We ran PBE on LuBeSi (P63/mmc) and found that its formation energy from the elements is -0.61 eV/atom. When CaGeF6 (R-3) is calculated with HSE06, the formation energy from the elements is -3.20 eV/atom. When CuSiO2F2 (Imma) is calculated with r2SCAN+rVV10, the formation energy from the elements is -2.42 eV/atom. We ran r2SCAN+U on Sr8Ni8O23 (Pm) and found that its formation energy from the elements is -1.87 eV/atom. When AlNa3P2 (Ibam) is calculated with LAK, the formation energy from the elements is -0.66 eV/atom. We ran r²SCAN on orthorhombic YLaO3 and found that its formation energy from the elements is -3.76 eV/atom. When alpha-Nd is calculated with r²SCAN, the formation energy from the elements is 0.00 eV/atom. When Fe3MnAs4 (Pm) is calculated with r²SCAN, the formation energy from the elements is -0.15 eV/atom. When Pb15Pd2 (I4/m) is calculated with r²SCAN, the formation energy from the elements is -0.05 eV/atom. We ran r2SCAN+U on NiKCl3 (Pnma) and found that its formation energy from the elements is -1.49 eV/atom. We ran r2SCAN+rVV10 on CsNaLa2O4 (P21/m) and found that its formation energy from the elements is -2.83 eV/atom. We ran r2SCANh on ZnBa2S3 (Pnma) and found that its formation energy from the elements is -2.00 eV/atom. We ran PBE on CsTe (Pnma) and found that its formation energy from the elements is -0.85 eV/atom. When Sm2SCl4 (C2/c) is calculated with PBE, the formation energy from the elements is -2.26 eV/atom. We ran r2SCAN+U on Mn5Li4O9 (C2/m) and found that its formation energy from the elements is -2.08 eV/atom. When KCuCr2S4 (C2) is calculated with r²SCAN, the formation energy from the elements is -0.99 eV/atom. We ran r²SCAN on Li2CrH7 (Imm2) and found that its formation energy from the elements is -0.12 eV/atom. We ran r²SCAN on ZnK5As2Br (P3m1) and found that its formation energy from the elements is -0.87 eV/atom. We ran r²SCAN on BaHfTe3 (P63/mmc) and found that its formation energy from the elements is -1.36 eV/atom. We ran r2SCAN+rVV10 on CuCsCl3 (P4/m) and found that its formation energy from the elements is -1.37 eV/atom. We ran PBE on Mg3Tb2La3 (Pn-3m) and found that its formation energy from the elements is 0.00 eV/atom. When Mo2Nb2O11 (R-3m) is calculated with r²SCAN, the formation energy from the elements is -2.45 eV/atom. When RuFePb2O6 (R3) is calculated with r2SCAN+rVV10, the formation energy from the elements is -1.36 eV/atom. When C3HS5Cl (P1) is calculated with r²SCAN, the formation energy from the elements is 0.13 eV/atom.